CuTiGe (Pnma), (010) surface, 3.8 Å film by r2SCAN meta-GGA => density of states within about 0.2 eV of the Fermi energy 0.903 states/eV per atom
Lu5Tl3 (No. 193), neutral point defect Va_Lu (8-fold site), periodic cell with 32 atoms by DFT (PBEsol) => density of states within about 0.4 eV of the Fermi energy 1.038 states/eV per atom
MgPb7Se8 (P-1), neutral Se vacancy (site 2 of 4), 32-atom cell by HSE06 hybrid DFT => theoretical largest energy gap near the Fermi level 0.664 eV, theoretical energy gap between occupied and unoccupied states 0.664 eV
Fe13Si2 (C2/m), (100) surface, 11.3 Å film by r2SCAN meta-GGA => net magnetic moment μ 2.25 μB per atom
MgCd2HgS4 (No. 6), neutral point defect Va_Mg, 32-atom simulation cell, with respect to the elemental phases by DFT (PBEsol) => E_f 5.54 eV
Si7C5Ge2 (I-4m2), Bi substituting for Si (site 4 of 4), 14.3% Bi by r2SCAN meta-GGA (remark: doubtful) => density of states within about 0.4 eV of the Fermi energy 0.243 states/eV per atom
Rb4PbBr6 (R-3c), Ga substituting for Pb, 1 in 4 by DFT (PBEsol) => substitution energy E_sub 1.16 eV
La2GaTe (No. 63), (001) facet, 13.1 Å thick layer by HSE06 hybrid DFT => theoretical energy band gap 0.00 eV